Relaxed structures from a DFT study of MeOH adsorbed on bare GaSb(110)

They can include metastable forms and reference structures, such as a clean host or a free molecule. Learned potentials proposed many of the starting structures, and made any amorphous part.

A slab (CGa30H4OSb30), relaxed in r2SCAN+rVV10 with the first 24 atoms held:
66
Lattice="12.9496 0 0 0 12.209 0 0 0 26" pbc="T T F"
Sb 2.157 4.775 5.002
Sb 6.475 4.777 5
Sb 10.793 4.775 5.002
Sb 2.159 10.876 5
Sb 6.475 10.875 5.001
Sb 10.791 10.876 5
Ga 0 3.484 5.759
Ga 4.317 3.487 5.758
Ga 8.633 3.487 5.758
Ga 0 9.585 5.756
Ga 4.316 9.586 5.758
Ga 8.633 9.586 5.758
Sb 0 1.48 7.437
Sb 4.318 1.482 7.436
Sb 8.632 1.482 7.436
Ga 2.156 6.043 7.356
Ga 6.475 6.041 7.355
Ga 10.794 6.043 7.356
Sb 0 7.59 7.443
Sb 4.316 7.584 7.438
Sb 8.634 7.584 7.438
Ga 2.16 12.147 7.351
Ga 6.475 12.145 7.352
Ga 10.789 12.147 7.351
Ga 4.319 3.038 9.589
Ga 8.634 3.038 9.588
Ga 0.004 3.055 9.564
Sb 2.165 4.586 9.595
Sb 6.479 4.586 9.595
Sb 10.789 4.585 9.59
Ga 0.004 9.134 9.597
Ga 4.312 9.129 9.594
Ga 8.625 9.138 9.587
Sb 2.16 10.679 9.585
Sb 6.468 10.681 9.589
Sb 10.788 10.67 9.574
Sb 0.004 1.504 11.683
Sb 4.311 1.485 11.742
Sb 8.636 1.487 11.741
Sb 0.004 7.565 11.743
Sb 4.304 7.574 11.748
Sb 8.647 7.601 11.749
Ga 10.787 6.029 11.84
Ga 6.48 6.058 11.831
Ga 2.146 12.158 11.805
Ga 6.475 12.158 11.812
Ga 10.809 12.167 11.771
Ga 2.154 6.005 11.865
Ga 4.292 3.478 13.439
Ga 8.622 3.49 13.427
Ga 0.037 9.576 13.403
Ga 4.331 9.586 13.413
Ga 8.629 9.613 13.425
Ga 12.912 3.278 13.616
Sb 10.83 10.888 14.129
Sb 2.117 4.722 14.2
Sb 6.458 4.771 14.174
Sb 10.783 4.765 14.173
Sb 2.174 10.886 14.165
Sb 6.475 10.9 14.178
H 12.268 1.04 14.888
O 12.828 1.8 15.136
C 12.582 2.149 16.513
H 11.547 2.464 16.652
H 0.303 2.972 16.746
H 12.812 1.291 17.144

A slab (CGa30H4OSb30), relaxed in r2SCAN+rVV10 with the first 24 atoms held:
66
Lattice="12.9496 0 0 0 12.209 0 0 0 26" pbc="T T F"
Sb 2.157 4.775 5.002
Sb 6.475 4.777 5
Sb 10.793 4.775 5.002
Sb 2.159 10.876 5
Sb 6.475 10.875 5.001
Sb 10.791 10.876 5
Ga 0 3.484 5.759
Ga 4.317 3.487 5.758
Ga 8.633 3.487 5.758
Ga 0 9.585 5.756
Ga 4.316 9.586 5.758
Ga 8.633 9.586 5.758
Sb 0 1.48 7.437
Sb 4.318 1.482 7.436
Sb 8.632 1.482 7.436
Ga 2.156 6.043 7.356
Ga 6.475 6.041 7.355
Ga 10.794 6.043 7.356
Sb 0 7.59 7.443
Sb 4.316 7.584 7.438
Sb 8.634 7.584 7.438
Ga 2.16 12.147 7.351
Ga 6.475 12.145 7.352
Ga 10.789 12.147 7.351
Ga 8.632 3.038 9.587
Ga 12.946 3.037 9.59
Ga 4.312 3.055 9.564
Sb 2.15 4.586 9.594
Sb 6.477 4.585 9.591
Sb 10.787 4.586 9.595
Ga 0.003 9.135 9.598
Ga 4.312 9.129 9.593
Ga 8.641 9.137 9.588
Sb 2.158 10.679 9.586
Sb 6.477 10.667 9.574
Sb 10.795 10.682 9.589
Sb 0.004 1.484 11.742
Sb 4.312 1.504 11.683
Sb 8.628 1.486 11.741
Sb 0.01 7.574 11.748
Sb 4.312 7.565 11.742
Ga 6.477 6.028 11.842
Ga 10.784 6.057 11.831
Sb 8.617 7.6 11.751
Ga 2.171 12.158 11.806
Ga 6.455 12.166 11.77
Ga 10.79 12.159 11.812
Ga 2.16 6.007 11.863
Ga 0.021 3.477 13.437
Ga 8.641 3.49 13.427
Ga 4.278 9.576 13.403
Ga 8.635 9.613 13.426
Ga 12.934 9.586 13.414
Ga 4.349 3.281 13.614
Sb 6.434 10.889 14.128
Sb 2.195 4.724 14.198
Sb 6.48 4.763 14.175
Sb 10.805 4.77 14.174
Sb 2.141 10.886 14.165
Sb 10.79 10.9 14.179
H 5.014 1.059 14.903
O 4.423 1.802 15.132
C 4.6 2.147 16.521
H 5.615 2.499 16.705
H 3.889 2.942 16.733
H 4.376 1.276 17.135

A slab (CGa30H4OSb30), relaxed in r2SCAN+rVV10 with the first 24 atoms held:
66
Lattice="12.9496 0 0 0 12.209 0 0 0 26" pbc="T T F"
Sb 2.157 4.775 5.002
Sb 6.475 4.777 5
Sb 10.793 4.775 5.002
Sb 2.159 10.876 5
Sb 6.475 10.875 5.001
Sb 10.791 10.876 5
Ga 0 3.484 5.759
Ga 4.317 3.487 5.758
Ga 8.633 3.487 5.758
Ga 0 9.585 5.756
Ga 4.316 9.586 5.758
Ga 8.633 9.586 5.758
Sb 0 1.48 7.437
Sb 4.318 1.482 7.436
Sb 8.632 1.482 7.436
Ga 2.156 6.043 7.356
Ga 6.475 6.041 7.355
Ga 10.794 6.043 7.356
Sb 0 7.59 7.443
Sb 4.316 7.584 7.438
Sb 8.634 7.584 7.438
Ga 2.16 12.147 7.351
Ga 6.475 12.145 7.352
Ga 10.789 12.147 7.351
Ga 4.315 3.049 9.573
Ga 8.632 3.034 9.589
Ga 12.946 3.035 9.59
Sb 2.152 4.58 9.592
Sb 6.479 4.583 9.588
Sb 10.787 4.584 9.594
Ga 0.004 9.136 9.597
Ga 4.313 9.131 9.591
Ga 8.641 9.142 9.585
Sb 2.16 10.68 9.583
Sb 6.476 10.671 9.577
Sb 10.797 10.685 9.589
Sb 0.005 1.483 11.744
Sb 4.316 1.511 11.708
Sb 8.626 1.487 11.746
Sb 0.014 7.571 11.744
Sb 4.316 7.553 11.728
Sb 8.623 7.603 11.743
Ga 6.488 6.027 11.835
Ga 10.786 6.057 11.828
Ga 2.176 12.161 11.8
Ga 6.455 12.164 11.779
Ga 10.789 12.16 11.814
Ga 2.163 6.001 11.856
Ga 0.014 3.481 13.435
Ga 8.634 3.495 13.43
Ga 4.292 9.557 13.39
Ga 8.633 9.608 13.427
Ga 12.925 9.58 13.411
Ga 4.356 3.295 13.643
Sb 2.15 10.861 14.144
Sb 6.431 10.879 14.134
Sb 2.187 4.73 14.198
Sb 6.482 4.78 14.172
Sb 10.801 4.774 14.172
Sb 10.788 10.899 14.18
H 4.908 1.052 14.989
O 4.58 1.927 15.259
H 2.695 1.376 15.984
C 3.636 1.795 16.342
H 3.478 2.796 16.736
H 4.066 1.156 17.112

A slab (CGa30H4OSb30), relaxed in r2SCAN+rVV10 with the first 24 atoms held:
66
Lattice="12.9496 0 0 0 12.209 0 0 0 26" pbc="T T F"
Sb 2.157 4.775 5.002
Sb 6.475 4.777 5
Sb 10.793 4.775 5.002
Sb 2.159 10.876 5
Sb 6.475 10.875 5.001
Sb 10.791 10.876 5
Ga 0 3.484 5.759
Ga 4.317 3.487 5.758
Ga 8.633 3.487 5.758
Ga 0 9.585 5.756
Ga 4.316 9.586 5.758
Ga 8.633 9.586 5.758
Sb 0 1.48 7.437
Sb 4.318 1.482 7.436
Sb 8.632 1.482 7.436
Ga 2.156 6.043 7.356
Ga 6.475 6.041 7.355
Ga 10.794 6.043 7.356
Sb 0 7.59 7.443
Sb 4.316 7.584 7.438
Sb 8.634 7.584 7.438
Ga 2.16 12.147 7.351
Ga 6.475 12.145 7.352
Ga 10.789 12.147 7.351
Ga 4.315 3.049 9.573
Ga 8.633 3.035 9.589
Ga 12.946 3.035 9.59
Sb 2.152 4.58 9.592
Sb 6.479 4.583 9.588
Sb 10.788 4.584 9.594
Ga 0.004 9.136 9.598
Ga 4.313 9.131 9.59
Ga 8.641 9.142 9.585
Sb 2.16 10.68 9.583
Sb 6.476 10.671 9.577
Sb 10.797 10.685 9.589
Sb 0.005 1.483 11.744
Sb 4.317 1.511 11.708
Sb 8.626 1.488 11.746
Sb 0.014 7.572 11.745
Sb 4.316 7.554 11.729
Sb 8.623 7.603 11.743
Ga 6.488 6.028 11.834
Ga 10.786 6.057 11.828
Ga 2.176 12.161 11.8
Ga 6.455 12.164 11.779
Ga 10.789 12.16 11.814
Ga 2.163 6.001 11.857
Ga 0.015 3.481 13.436
Ga 8.634 3.495 13.43
Ga 4.292 9.558 13.39
Ga 8.633 9.608 13.427
Ga 12.926 9.581 13.412
Ga 4.358 3.296 13.642
Sb 2.15 10.863 14.145
Sb 6.432 10.879 14.134
Sb 2.187 4.729 14.199
Sb 6.482 4.782 14.171
Sb 10.802 4.774 14.172
Sb 10.788 10.899 14.18
H 4.914 1.052 14.992
O 4.589 1.929 15.26
H 2.72 1.371 16.018
C 3.66 1.807 16.357
H 3.496 2.813 16.734
H 4.106 1.188 17.134

A slab (CGa30H4OSb30), relaxed in r2SCAN+rVV10 with the first 24 atoms held:
66
Lattice="12.9496 0 0 0 12.209 0 0 0 26" pbc="T T F"
Sb 2.157 4.775 5.002
Sb 6.475 4.777 5
Sb 10.793 4.775 5.002
Sb 2.159 10.876 5
Sb 6.475 10.875 5.001
Sb 10.791 10.876 5
Ga 0 3.484 5.759
Ga 4.317 3.487 5.758
Ga 8.633 3.487 5.758
Ga 0 9.585 5.756
Ga 4.316 9.586 5.758
Ga 8.633 9.586 5.758
Sb 0 1.48 7.437
Sb 4.318 1.482 7.436
Sb 8.632 1.482 7.436
Ga 2.156 6.043 7.356
Ga 6.475 6.041 7.355
Ga 10.794 6.043 7.356
Sb 0 7.59 7.443
Sb 4.316 7.584 7.438
Sb 8.634 7.584 7.438
Ga 2.16 12.147 7.351
Ga 6.475 12.145 7.352
Ga 10.789 12.147 7.351
Ga -0.001 3.037 9.588
Ga 4.313 3.038 9.59
Ga 8.629 3.055 9.564
Sb 2.153 4.586 9.595
Sb 6.467 4.586 9.595
Sb 10.794 4.585 9.59
Ga 0.008 9.142 9.592
Ga 4.32 9.13 9.594
Ga 8.629 9.129 9.593
Sb 2.166 10.683 9.589
Sb 6.473 10.677 9.585
Sb 10.792 10.669 9.574
Sb 4.321 1.485 11.742
Sb 8.627 1.504 11.684
Sb 12.944 1.486 11.741
Sb 4.326 7.574 11.747
Sb 8.628 7.564 11.741
Ga 10.794 6.028 11.84
Ga 2.151 6.057 11.83
Sb 12.934 7.601 11.751
Ga 2.157 12.159 11.812
Ga 6.486 12.157 11.805
Ga 10.77 12.166 11.77
Ga 6.477 6.006 11.864
Ga 0.009 3.49 13.426
Ga 4.338 3.478 13.439
Ga 0.001 9.613 13.427
Ga 4.3 9.585 13.413
Ga 8.594 9.575 13.402
Ga 8.666 3.28 13.616
Sb 10.749 10.889 14.128
Sb 6.512 4.723 14.2
Sb 2.172 4.771 14.174
Sb 10.797 4.764 14.174
Sb 2.156 10.899 14.179
Sb 6.457 10.884 14.164
H 9.318 1.049 14.891
O 8.748 1.803 15.137
C 8.986 2.151 16.516
H 10.018 2.474 16.66
H 8.309 2.97 16.747
H 8.759 1.292 17.145
